1. amorphous oxide with a metal composition of In:Ga:Zn = 3:2:1, In atom (bonded to 6 O; 3.77 Å from the defect) at an O vacancy (charge 0; the missing O was bonded to 2 In and 1 Ga; nearest metals In at 1.8 Å, In at 2.3 Å, Ga at 2.6 Å, Ga at 3.0 Å and Ga at 3.3 Å): LAK on r2SCAN geometries (remark: such values missed their lab check, which had only other elements; a learned potential made the glass; it may ionize in a larger cell) ¹¹⁵In quadrupolar coupling constant C_Q -218 MHz
2. clean Ru(0001) surface, reaction Ru(EtCp)(NC4H4) → Ru(EtCp)* + NC4H4* (Ru(EtCp)(NC4H4) = (ethylcyclopentadienyl)(pyrrolyl)ruthenium) at a full inhibitor layer of acetylacetone (enol) (bound by Hacac → C5H7O2* + ½ H2; 2.5 per nm²), less one molecule per cell,, 1.57 nm² supercell: r2SCAN+rVV10 (remark: not checked against measurements; the inhibitors move aside, over an unknown barrier) transition-state energy referenced to the reactants at infinite separation -0.83 eV, ETS − EIS, with the adsorbed state as initial state (IS) 0.57 eV, change in transition-state energy on inhibition, inhibited minus uninhibited, most favourable site on each surface 2.77 eV, E(adsorbed products) − E(separated reactants) -1.37 eV
3. amorphous SiO2 with 4.1 F atoms/nm², band of the antisymmetric Si-F stretch of F bonded to Si (one mode per cell), cell area 1.5 nm²: GGA-PBEsol (remark: not checked against measurements; one small patch, and a learned potential made the glass) IR intensity per cell with the field normal to the surface 64 km/mol
4. S substituting for one Ru atom at a depth of 2.2 Å in Ru/Si-terminated RuSi(110) (CsCl structure): RPBE on rescaled rev-vdW-DF2 geometries (remark: the same calculation in rev-vdW-DF2 missed its lab check on pure metals; metastable, as the impurity lies over 1 eV lower away from the site) substitutional formation energy E_f (μ_S from gaseous H2S minus H2, μ_Ru from bulk solid Ru) 4.30 eV, impurity segregation energy, E(this site) − E(same site type 4.2 Å deep) -0.28 eV